MACE-MPA-0 (machine-learned potential) gives Ag$_{2}$MnS$_{4}$Sn (space group #121) ((001) in-plane biaxial strain of -1%) a strain energy of 0.607 meV/atom and a mean in-plane normal stress in the tension-positive convention of -0.417 GPa.

Stillinger-Weber (force field) predicts that a sheet of Mo4S6TeSe (-1.5% biaxial strain in its plane) has a strain energy of 5.294 meV/atom and an average in-plane stress (tensile positive) of -1.984 N/m.

MACE-MPA-0 (machine-learned potential) gives CuGdLaO$_{4}$ (space group #107) ((001) in-plane biaxial strain of -1.5%) a strain energy of 6.469 meV/atom and a mean in-plane normal stress in the tension-positive convention of -5.110 GPa.

PBE+D3(BJ) gives S$_{4}$SnZr (space group #10) (under uniaxial strain of +1% in the [001] direction) a strain energy of 0.639 meV/atom and an applied uniaxial stress (σ > 0 for tension) of 0.960 GPa.

LDA predicts that HfO$_{4}$Si (space group #119) ((001) in-plane biaxial strain of +1.5%) has a strain energy of 4.867 meV/atom and a mean in-plane normal stress in the tension-positive convention of 4.897 GPa.

PET-OMAD-S (machine-learned potential) gives SnGeO4 (space group I-4m2) (+2.4% uniaxial strain along [001]) a strain energy of 3.113 meV/atom and an applied uniaxial stress (σ > 0 for tension) of 3.387 GPa.

PET-MAD-S 1.6 (machine-learned potential) gives rock-salt FRb (space group #225) ((110) in-plane biaxial strain of -1%) a strain energy of 0.818 meV/atom and a mean in-plane normal stress in the tension-positive convention of -0.561 GPa.

PET-OMAD-S (machine-learned potential) gives MgCd5S3Se3 (space group P3m1) (-1.5% biaxial strain in the (0001) plane) a strain energy of 3.186 meV/atom and a mean in-plane normal stress in the tension-positive convention of -1.314 GPa.

PBEsol gives NbP (space group #109) ((110) in-plane biaxial strain of -1%) a strain energy of 4.739 meV/atom and a mean in-plane normal stress in the tension-positive convention of -4.759 GPa.

PET-OMAD-S (machine-learned potential) gives Rb2TaNbO6 (space group P4/mmm) (+5.4% shear strain between [110] and [001]) a strain energy of 12.15 meV/atom and a τ$_{shear}$ of 5.567 GPa.

PET-OMat-S (machine-learned potential) gives NiRuSi$_{2}$ (space group #4) ((100) biaxial strain, ε$_{∥}$ = +1.6%, ε$_{⊥}$ = 0) a strain energy of 8.996 meV/atom and a mean in-plane normal stress in the tension-positive convention of 6.995 GPa.

rev-vdW-DF2 predicts that ordered ZrS$_{1.5}$Te$_{0.5}$ (space group #31) ((010) in-plane biaxial strain of -2%) has a strain energy of 9.441 meV/atom and a mean in-plane normal stress in the tension-positive convention of -3.051 GPa.